[r²SCAN] V2MoCr (space group P4/mmm): absorption cross section per unit volume of a small sphere in water from 400 to 700 nm = 8.4 μm²/μm³, absorption cross section per unit volume of a small sphere in water from 700 to 1350 nm = 3.8 μm²/μm³
[r²SCAN] Y4RuCu2Zn (space group R-3m): absorption cross section per unit volume of a small sphere in water from 400 to 700 nm = 22 μm²/μm³, absorption cross section per unit volume of a small sphere in water from 700 to 1350 nm = 8.5 μm²/μm³
[r²SCAN] BaSr₅Mg₆ (space group No. 65): absorption cross section per unit volume of a small sphere in water from 400 to 700 nm = 34 μm²/μm³, absorption cross section per unit volume of a small sphere in water from 700 to 1350 nm = 10 μm²/μm³
[r²SCAN] NiAuZn₂ (space group No. 123): absorption cross section per unit volume of a small sphere in water from 400 to 700 nm = 23 μm²/μm³, absorption cross section per unit volume of a small sphere in water from 700 to 1350 nm = 3.6 μm²/μm³
[r²SCAN] Nb₂CoB₂ (space group No. 71): absorption cross section per unit volume of a small sphere in water from 400 to 700 nm = 12 μm²/μm³, absorption cross section per unit volume of a small sphere in water from 700 to 1350 nm = 4.7 μm²/μm³
[r²SCAN] Ba₃Zn₂In₃ (space group No. 63): absorption cross section per unit volume of a small sphere in water from 400 to 700 nm = 17 μm²/μm³, absorption cross section per unit volume of a small sphere in water from 700 to 1350 nm = 6.7 μm²/μm³
[r²SCAN] Sc₄ZrCo (space group No. 123): absorption cross section per unit volume of a small sphere in water from 400 to 700 nm = 19 μm²/μm³, absorption cross section per unit volume of a small sphere in water from 700 to 1350 nm = 6.2 μm²/μm³
[r²SCAN] HfRhCuSn (space group No. 216): absorption cross section per unit volume of a small sphere in water from 400 to 700 nm = 11 μm²/μm³, absorption cross section per unit volume of a small sphere in water from 700 to 1350 nm = 2.3 μm²/μm³
[r²SCAN] CaZnPb (space group No. 194): absorption cross section per unit volume of a small sphere in water from 400 to 700 nm = 18 μm²/μm³, absorption cross section per unit volume of a small sphere in water from 700 to 1350 nm = 2.6 μm²/μm³
[r²SCAN] Sc₂Ni₂Pt (space group No. 127): absorption cross section per unit volume of a small sphere in water from 400 to 700 nm = 16 μm²/μm³, absorption cross section per unit volume of a small sphere in water from 700 to 1350 nm = 5.0 μm²/μm³
[r²SCAN] Pd₅SbTe (space group No. 123): absorption cross section per unit volume of a small sphere in water from 400 to 700 nm = 23 μm²/μm³, absorption cross section per unit volume of a small sphere in water from 700 to 1350 nm = 6.9 μm²/μm³
[r²SCAN] Mg6Ga5N (space group R-3c): absorption cross section per unit volume of a small sphere in water from 400 to 700 nm = 9.9 μm²/μm³, absorption cross section per unit volume of a small sphere in water from 700 to 1350 nm = 4.5 μm²/μm³
[r²SCAN] LiY₃S₄ (space group No. 221): absorption cross section per unit volume of a small sphere in water from 400 to 700 nm = 24 μm²/μm³, absorption cross section per unit volume of a small sphere in water from 700 to 1350 nm = 26 μm²/μm³
[r²SCAN] Pt₆ZnBi (space group No. 123): absorption cross section per unit volume of a small sphere in water from 400 to 700 nm = 8.2 μm²/μm³, absorption cross section per unit volume of a small sphere in water from 700 to 1350 nm = 2.4 μm²/μm³
[r²SCAN] γ′-Ni₃Al: absorption cross section per unit volume of a small sphere in water from 400 to 700 nm = 16 μm²/μm³, absorption cross section per unit volume of a small sphere in water from 700 to 1350 nm = 3.1 μm²/μm³
[r²SCAN] Nb2RuPt6 (space group C2/m): absorption cross section per unit volume of a small sphere in water from 400 to 700 nm = 8.4 μm²/μm³, absorption cross section per unit volume of a small sphere in water from 700 to 1350 nm = 3.0 μm²/μm³